Bi4AlGa3O12 [P2] was studied in SevenNet-0 (machine-learned potential), where its polycrystalline transverse sound velocity equals 2.261 km s⁻¹ and its elastic Debye temperature θ_D equals 309.3 K.

Within TM, neutral H in an interstitial position in trigonal Nb10Ge7 [No. 162] (34-atom cell, Nb-rich) (remark: doubtful: it includes the strain energy of another functional's geometry) is found to have a formation enthalpy of -0.2 eV.